Computed values

V4Co3Pd3 (Pm) was studied in r2SCAN (remark: doubtful: it includes the strain energy of another functional's geometry), where its mixing enthalpy with respect to Cmcm V2Co3 and Cmcm V2Pd3 equals 39.33 meV per atom.